Computed values

We ran DFT-r2SCAN on Ga₃B₂N₅ in I4̄m2, #119 and found that its lattice constant a is 2.891 Å, its c is 21.53 Å, its density is 5.550 g/cc, its mean distance to the closest neighbouring atom is 1.761 Å, its min. N–1NN distance is 1.669 Å and its longest N–neighbour distance in the first coordination sphere is 1.895 Å. We ran DFT-PBEsol on the Ru-Ga compound Ru₃Ga₄ in C2/m, #12 and found that its incompressibility is 137 GPa. We ran Stillinger-Weber (force field) on Cd₃Hg₂S₃Se₂ in R3m, #160 (-1% equibiaxial strain in (0001)) (remark: without LO-TO splitting) and found that its top zone-centre optical mode is 372 cm⁻¹. When YAlO3 in Imma (+1.5% uniaxial strain along [001]) is calculated with LAK, the me* is 0.82 m_e. We ran revPBE on lutetium lead niobium oxide (LuPb₂NbO₆) in P4/mmm, #123 (remark: doubtful: it includes the strain energy of another functional's geometry) and found that its enthalpy of formation is -2.2 eV atom⁻¹. When the Ag-Co-Al compound Ag₂CoAl in P4/mmm, #123 is calculated with DFT-PBEsol (remark: doubtful), the DOS near EF (about ±0.2 eV) is 0.582 states/eV per atom. We ran GLLB-SC on magnesium cadmium zinc selenide (Mg₃Cd₂ZnSe₆) in P1, #1 (P1 chemical order, 60% hetero-pairs) and found that its reciprocal of the direction-averaged inverse hole effective mass is 0.471 m_e. We ran DFT (LDA) on palladium arsenide (Pd₂As) in Cmc2₁, #36 (+0.75% equibiaxial strain in (001)) and found that its theoretical energy gap is 0.0 eV. As measured, unstrained Pd2As (phase not stated) has a band gap of 0 eV (a metal, no gap).